DFT results

| formula | space group | system | functional | electron affinity (EA) [eV] |
|---|---|---|---|---|
| rhombohedral GaAlO₃(0001) slab | R3̄ | 8.9 Å thick | DFT-PBE | 2.99 |
| trigonal ordered Sn₀.₂₅Ge₀.₇₅(101̄0) slab | P3̄m1 | H-terminated 14.4 Å slab | DFT (LDA) | 3.79 |